Compound  System  Theory  Remark  Bond dissociation energy at 0 K [eV]
homolytic cleavage of the Ag–S bond in gaseous AgS  -  CCSD(T)//ωB97X-D3(BJ)  not checked against measurements  2.22
gas-phase dissociation GaMe(iBu) → Ga(iBu) + CH3  -  r²SCAN-D4//ωB97X-D3(BJ)  not checked against measurements  1.51
IrO + H channel of gas-phase Ir(O)H dissociation  -  CCSD(T)//ωB97X-D3(BJ)  not checked against measurements; some of this molecule's thresholds have a large triples correction; a ground state's spin is unsure  3.13
gas-phase dissociation AsCl2(NHMe) → AsCl2 + NHMe  -  CCSD(T)//ωB97X-D3(BJ)  not checked against measurements  2.84
gas-phase dissociation Zr(NMe2)2 → Zr(NMe2) + NMe2  -  ωB97M-V//ωB97X-D3(BJ)  not checked against measurements; a ground state's spin is unsure; spin-contaminated  3.75
the gas-phase dissociation IrClBr → IrBr + Cl  -  r²SCAN-D4//ωB97X-D3(BJ)  not checked against measurements  4.16
gas-phase dissociation Si(iBu)Cl2 → Si(iBu)Cl + Cl  -  r²SCAN-D4//ωB97X-D3(BJ)  not checked against measurements  3.72
gas-phase dissociation GaMe(NH2) → Ga(NH2) + CH3  -  r²SCAN-D4//ωB97X-D3(BJ)  not checked against measurements  1.11
SiF2(OCH2CF3) + F channel of gas-phase SiF3(OCH2CF3) dissociation  -  ωB97M-V//ωB97X-D3(BJ)  not checked against measurements  7.02
TeOBr + Br channel of gas-phase TeOBr2 dissociation  -  CCSD(T)//ωB97X-D3(BJ)  not checked against measurements  2.07
Ir(PF3)2 + H channel of gas-phase IrH(PF3)2 dissociation  -  ωB97M-V//ωB97X-D3(BJ)  not checked against measurements  3.25
gas-phase dissociation nBu → nPr + CH2  parent molecule: butyl radical  B2GP-PLYP-D3(BJ)//ωB97X-D3(BJ)  not checked against measurements  4.12
the gas-phase dissociation LaCl3(NH3) → LaCl2(NH3) + Cl  -  CCSD(T)//ωB97X-D3(BJ)  not checked against measurements  5.53
gas-phase dissociation Ti(iPr)(OMe)3 → Ti(iPr)(OMe)2 + OCH3  -  B2GP-PLYP-D3(BJ)//ωB97X-D3(BJ)  not checked against measurements  4.63
FeCl2 + Cl channel of gas-phase FeCl3 dissociation  -  CCSD(T)//ωB97X-D3(BJ)  not checked against measurements  2.44
YO + F channel of gas-phase YOF dissociation  -  PBE0-D3(BJ)//ωB97X-D3(BJ)  not checked against measurements  5.79
gas-phase dissociation Se(OH)(OiPr) → Se(OH) + OiPr  -  r²SCAN-D4//ωB97X-D3(BJ)  not checked against measurements  2.36
the gas-phase dissociation Zr(NEt2)2 → Zr(NEt2) + NEt2  -  PBE0-D3(BJ)//ωB97X-D3(BJ)  not checked against measurements; a ground state's spin is unsure  3.88
PH + Br channel of gas-phase PHBr dissociation  -  CCSD(T)//ωB97X-D3(BJ)  not checked against measurements  2.63
gas-phase dissociation GaH(OEt) → Ga(OEt) + H  -  CCSD(T)//ωB97X-D3(BJ)  not checked against measurements  1.02
gas-phase dissociation ZrCl2(OtBu) → ZrCl2 + OtBu  -  ωB97M-V//ωB97X-D3(BJ)  not checked against measurements  5.40
gas-phase dissociation InMe2(nBu) → InMe(nBu) + CH3  -  PBE0-D3(BJ)//ωB97X-D3(BJ)  not checked against measurements  2.61
the gas-phase dissociation AlOCl → AlCl + O  -  CCSD(T)//ωB97X-D3(BJ)  not checked against measurements  4.34
the gas-phase dissociation GeMe2F2 → GeMe2F + F  -  PBE0-D3(BJ)//ωB97X-D3(BJ)  not checked against measurements  5.56
AlBr + O channel of gas-phase AlOBr dissociation  -  CCSD(T)//ωB97X-D3(BJ)  not checked against measurements  4.38
the gas-phase dissociation NH3 → NH2 + H  -  ωB97M-V//ωB97X-D3(BJ)  not checked against measurements  4.54
the gas-phase dissociation Te(tBu)F → TeF + tBu  -  PBE0-D3(BJ)//ωB97X-D3(BJ)  not checked against measurements  2.03
the gas-phase dissociation InF3(OMe2) → InF3 + Me2O  -  ωB97M-V//ωB97X-D3(BJ)  not checked against measurements  1.19
gas-phase dissociation GaMe2(OH2) → GaMe2 + H2O  -  B2GP-PLYP-D3(BJ)//ωB97X-D3(BJ)  not checked against measurements  0.29
SnF + H channel of gas-phase SnHF dissociation  -  PBE0-D3(BJ)//ωB97X-D3(BJ)  not checked against measurements  2.45
ScClI + Cl channel of gas-phase ScCl2I dissociation  -  r²SCAN-D4//ωB97X-D3(BJ)  not checked against measurements  5.20
the gas-phase dissociation MoCl2(NCMe)2 → MoCl(NCMe)2 + Cl  NCMe: acetonitrile  ωB97M-V//ωB97X-D3(BJ)  not checked against measurements  4.64